First-principles data

| formula | case | theory | remark | calculated change in the band gap on doping (between the host-like band edges) [eV] |
|---|---|---|---|---|
| GaAs (space group F-43m) doped with 6.9×10²⁰ cm⁻³ Zn occupying 3.12% of the Ga sublattice | periodic neutral impurities, r2SCAN lattice of the undoped host, spin-orbit coupling neglected | TASK on r2SCAN geometries | the same calculation in HSE06 missed its lab check | -0.026 |